PET-MAD-S 1.6 (machine-learned potential) predicts that Sn3Ge4SeTe6 (space group Cm) has a lowest optical phonon at the zone centre (negative if imaginary) of 27.63 cm⁻¹.